Calculated properties

monoclinic NaYNiWO₆ (P2₁) by r2SCAN+U => me* (DOS) 12 m_e, conduction band effective density of states Nc at 300 K 1.1e+21 per cm³, separation between the lowest conduction band and the next one of the same spin 0.00 eV, hole effective mass 5.8 m_e, valence-band density-of-states effective mass 5.9 m_e, effective DOS Nv (T = 300 K) 3.6e+20 per cm³